Simulation summary

amorphous Ga-Zn mixed oxide with a molar Ga-to-Zn ratio of 2:1, Zn atom (bonded to 4 O; 2.70 Å from the defect) at an O vacancy holding two H (charge +2; as one H on metal and a hydroxyl; the missing O was bonded to 2 Ga and 1 Zn; nearest metals Ga at 1.7 Å, Zn at 2.0 Å, Ga at 2.5 Å, Zn at 2.9 Å and Ga at 3.1 Å) | r2SCAN (remark: not checked against measurements; a learned potential made the glass; includes a lasting rearrangement of the glass; without the cell's charged background, about 0.2 eV higher per unit of positive charge; with the core hole its sign may differ) | initial-state Zn 1s core-level binding energy shift relative to the Zn average in the defect-free film 0.48 eV | initial-state Zn 1s core-level binding energy shift relative to the same atom in the defect-free structure 0.23 eV
amorphous InGaZnO_x (In/Ga/Zn molar ratio 2/1/3), Zn atom (bonded to 4 O; to 3 O without the defect; 3.43 Å from the defect) at an O vacancy (charge +2; the missing O was bonded to 1 Ga and 2 Zn; nearest metals Zn at 2.0 Å, Ga at 2.4 Å, Zn at 2.7 Å, Zn at 2.8 Å and Ga at 3.3 Å) | r2SCAN (remark: not checked against measurements; a learned potential made the glass; includes a lasting rearrangement of the glass; without the cell's charged background, about 0.2 eV higher per unit of positive charge; with the core hole its sign may differ) | initial-state Zn 1s core-level binding energy shift relative to the Zn average in the defect-free film 0.29 eV | initial-state Zn 1s core-level binding energy shift relative to the same atom in the defect-free structure -0.22 eV
glassy InGaZnO<sub>4</sub>, Zn atom (bonded to 4 O; 3.27 Å from the defect) at an O vacancy with one H 2.2 Å away (charge -1; as H on metal; the missing O was bonded to 1 Ga and 2 Zn; the metals nearest to the vacant site are Zn at 1.6 Å, Ga at 1.7 Å, Zn at 1.7 Å, Zn at 2.7 Å and Zn at 3.3 Å) | r2SCAN (remark: not checked against measurements; a learned potential made the glass; it may ionize in a larger cell; metals trap two of the electrons, and in HSE06 such forms are almost never as stable as charge +1; without the cell's charged background, about 0.2 eV higher per unit of positive charge; with the core hole its sign may differ) | initial-state Zn 1s core-level binding energy shift relative to the Zn average in the defect-free film -0.52 eV | initial-state Zn 1s core-level binding energy shift relative to the same atom in the defect-free structure -0.13 eV
amorphous Ga-Zn oxide (Ga:Zn = 1:5), Zn atom (bonded to 4 O; 3.74 Å from the defect) at an O vacancy (charge +2; the missing O was bonded to 1 Ga and 3 Zn; nearest metals Zn at 1.8 Å, Zn at 2.1 Å, Zn at 2.3 Å, Ga at 2.5 Å and Zn at 3.2 Å) | r2SCAN (remark: not checked against measurements; a learned potential made the glass; without the cell's charged background, about 0.2 eV higher per unit of positive charge; with the core hole its sign may differ) | initial-state Zn 1s core-level binding energy shift relative to the Zn average in the defect-free film 0.28 eV | initial-state Zn 1s core-level binding energy shift relative to the same atom in the defect-free structure 0.55 eV
amorphous In-Zn mixed oxide with a molar In-to-Zn ratio of 1:5, Zn atom (bonded to 4 O; to 5 O without the defect; 3.43 Å from the defect) at an O vacancy holding one H (charge +1; as H on metal; the missing O was bonded to 2 In and 1 Zn; nearest metals Zn at 2.0 Å, In at 2.1 Å, In at 2.5 Å, Zn at 2.8 Å and Zn at 3.2 Å) | r2SCAN (remark: not checked against measurements; a learned potential made the glass; without the cell's charged background, about 0.2 eV higher per unit of positive charge; with the core hole its sign may differ) | initial-state Zn 1s core-level binding energy shift relative to the Zn average in the defect-free film -0.42 eV | initial-state Zn 1s core-level binding energy shift relative to the same atom in the defect-free structure 0.07 eV
amorphous InGaZnO_x (In/Ga/Zn molar ratio 2/3/1), Zn atom (bonded to 4 O; 3.46 Å from the defect) at an O vacancy (charge +2; the missing O was bonded to 1 In and 2 Ga; nearest metals Ga at 2.4 Å, In at 2.5 Å, Ga at 3.4 Å, In at 3.4 Å and Ga at 3.4 Å) | r2SCAN (remark: not checked against measurements; a learned potential made the glass; includes a lasting rearrangement of the glass; without the cell's charged background, about 0.2 eV higher per unit of positive charge; with the core hole its sign may differ) | initial-state Zn 1s core-level binding energy shift relative to the Zn average in the defect-free film 0.14 eV | initial-state Zn 1s core-level binding energy shift relative to the same atom in the defect-free structure -0.08 eV
amorphous Ga-Zn mixed oxide with a molar Ga-to-Zn ratio of 1:1, Zn atom (bonded to 4 O; 2.72 Å from the defect) at interstitial H (charge -1; as a hydroxyl; nearest metals Zn at 2.4 Å, Zn at 2.5 Å, Ga at 2.6 Å, Zn at 2.7 Å and Ga at 2.9 Å) | r2SCAN (remark: not checked against measurements; a learned potential made the glass; metals trap two of the electrons; without the cell's charged background, about 0.2 eV higher per unit of positive charge; with the core hole its sign may differ) | initial-state Zn 1s core-level binding energy shift relative to the Zn average in the defect-free film -0.42 eV | initial-state Zn 1s core-level binding energy shift relative to the same atom in the defect-free structure -0.27 eV
amorphous Ga-Zn mixed oxide with a molar Ga-to-Zn ratio of 1:2, Zn atom (neighbours O at 1.89, 1.98 and 1.99 Å; nearest metal Zn at 2.72 Å; 2.09 Å from the defect) at an O vacancy (charge +2; the missing O was bonded to 1 Ga and 3 Zn; nearest metals Zn at 2.1 Å, Ga at 2.3 Å, Zn at 2.5 Å, Zn at 2.7 Å and Zn at 2.9 Å) | r2SCAN (remark: not checked against measurements; a learned potential made the glass; includes a lasting rearrangement of the glass; without the cell's charged background, about 0.2 eV higher per unit of positive charge; with the core hole its sign may differ) | initial-state Zn 1s core-level binding energy shift relative to the Zn average in the defect-free film 0.95 eV | initial-state Zn 1s core-level binding energy shift relative to the same atom in the defect-free structure 0.92 eV
amorphous InGaZnO_x (In/Ga/Zn molar ratio 3/1/2), Zn atom (bonded to 4 O; 2.29 Å from the defect) at an O vacancy with one H 3.3 Å away (charge -1; as H on metal; the missing O was bonded to 3 In and 1 Zn; the metals nearest to the vacant site are In at 1.7 Å, In at 2.1 Å, In at 2.5 Å, In at 2.7 Å and Zn at 3.7 Å) | r2SCAN (remark: not checked against measurements; a learned potential made the glass; it may ionize in a larger cell; metals trap two of the electrons, and in HSE06 such forms are almost never as stable as charge +1; without the cell's charged background, about 0.2 eV higher per unit of positive charge; with the core hole its sign may differ) | initial-state Zn 1s core-level binding energy shift relative to the Zn average in the defect-free film -0.22 eV | initial-state Zn 1s core-level binding energy shift relative to the same atom in the defect-free structure -0.25 eV
amorphous InGaZnO_x (In/Ga/Zn molar ratio 2/1/2), Zn atom (bonded to 4 O; to 5 O without the defect; 3.65 Å from the defect) at an O vacancy (charge +2; the missing O was bonded to 1 In, 1 Ga and 1 Zn; nearest metals Zn at 2.7 Å, Zn at 2.7 Å, Ga at 2.8 Å, In at 3.1 Å and Ga at 3.6 Å) | r2SCAN (remark: not checked against measurements; a learned potential made the glass; includes a lasting rearrangement of the glass; without the cell's charged background, about 0.2 eV higher per unit of positive charge; with the core hole its sign may differ) | initial-state Zn 1s core-level binding energy shift relative to the Zn average in the defect-free film -0.45 eV | initial-state Zn 1s core-level binding energy shift relative to the same atom in the defect-free structure -0.32 eV
amorphous In-Ga-Zn oxide (In:Ga:Zn = 1:1:4), Zn atom (with a share of the trapped electrons; neighbours O at 2.04, 2.05 and 2.11 Å; nearest metal Zn at 2.58 Å; 1.67 Å from the defect) at an O vacancy (charge 0; the missing O was bonded to 3 Zn; nearest metals Zn at 1.6 Å, Zn at 1.7 Å, Zn at 2.1 Å, Zn at 3.0 Å and Zn at 3.0 Å) | r2SCAN (remark: not checked against measurements; a learned potential made the glass; with the core hole its sign may differ) | initial-state Zn 1s core-level binding energy shift relative to the Zn average in the defect-free film 0.49 eV | initial-state Zn 1s core-level binding energy shift relative to the same atom in the defect-free structure 0.59 eV
amorphous In-Zn mixed oxide with a molar In-to-Zn ratio of 1:3, Zn atom (bonded to 4 O; 3.58 Å from the defect) at an O vacancy (charge +2; the missing O was bonded to 2 In and 2 Zn; nearest metals Zn at 2.1 Å, Zn at 2.5 Å, In at 2.5 Å, Zn at 2.9 Å and In at 2.9 Å) | r2SCAN (remark: not checked against measurements; a learned potential made the glass; includes a lasting rearrangement of the glass; without the cell's charged background, about 0.2 eV higher per unit of positive charge; with the core hole its sign may differ) | initial-state Zn 1s core-level binding energy shift relative to the Zn average in the defect-free film -0.17 eV | initial-state Zn 1s core-level binding energy shift relative to the same atom in the defect-free structure -0.02 eV